Simulation summary

With harmonic transition-state theory on RPBE//rev-vdW-DF2, we obtain for the reaction Mo(C6H6)* → Mo(cyclo[CCHCHCHCHCH])* + H* on Si-terminated Mo3Si(110) precovered with 17.7 Si per nm² (A = 1.35 nm²) (remark: the surface itself rearranges; the layer rearranges into a lower form than its reference; the barrier may be far too high, as the path may not begin at the reactant's lowest pose; the search may have missed a lower arrangement of the layer; the barrier may be too low, as DFT didn't follow the whole path) a log10 kb (s⁻¹ per site, unit coverages) at 300 °C of 3.4.

With r2SCAN+rVV10//rev-vdW-DF2, we obtain for Ru(C₂H₅)F₄(a) → Ru(C₂H₄)F₄(a) + H(a) on RuAl(110)-Al/Ru (remark: the same calculation in rev-vdW-DF2 missed its lab check; the slab's lower magnetic state isn't used) a transition-state energy relative to the adsorbed reactant of 1.14 eV.

Calculations on a shorted capacitor of wurtzite Al0.86B0.14N (0001) between Mo-ended MoN(0001) electrodes (8 cation planes thick, ordered alloy with zigzag chains of the rarer cation, NiAs-type MoN strained to fit the film, single domain, at the interface that the polarization points away from) with r2SCAN+rVV10 (remark: not checked against measurements; the electrode is strained by up to 6.4%; an interface reacted) yield an interplanar distance from the film's interfacial cation layer to the nearest electrode plane of 2.65 Å, a buckling of the first electrode layer of 0.09 Å, an area-normalized Bader charge of the adjacent half-electrode of 4.26 e/nm², an average Bader charge of the film's outermost N atoms of -2.15 e and a maximum height of the film's N atoms above its outermost cation plane of 1.03 Å.

Calculations on the reaction CH3OH* → CH3* + OH* on Ru(10-15) precovered with 1.8 PhEt per nm² (1.69 nm² cell, PhEt: ethylbenzene) with RPBE//rev-vdW-DF2 (remark: only an estimate, as no saddle converged; the reactant is unbound in this method, so this means little) yield a transition-state energy relative to the adsorbed reactant of 1.38 eV.